Computed values

Q: What does r²SCAN ΔSCF on r²SCAN+rVV10 geometries give for a Nb atom (in Cl2Nb; bonded to 2 Cl, and to 3 Si of the surface) of reacted NbCl5 (split into Cl2Nb (on Si) and 3 × Cl (on Si)) on bare Si(100), with buckled dimers (p(2×2)) (coverage 0.85 per nm²) (remark: not checked against measurements; other products may be lower; less sure for a transition metal in a compound)?
A: The initial-state contribution to the Nb 3d5/2 core-level shift relative to Nb bonded to 5 Cl in gas-phase NbCl₅ is -2.34 eV.

Q: What does r²SCAN ΔSCF on r²SCAN+rVV10 geometries give for a Nb atom (in Cl4Nb; bonded to 4 Cl, and to 3 O of the surface) of reacted NbCl5 (split into Cl4Nb (on Al and O) and Cl (on Al)) on clean α-Al₂O₃(0001) (adsorbed at an areal density of 0.73/nm²) (remark: not checked against measurements; other products may be lower; less sure for a transition metal in a compound)?
A: The initial-state contribution to the Nb 3d5/2 core-level shift relative to Nb bonded to 5 Cl in gas-phase NbCl₅ is -0.53 eV.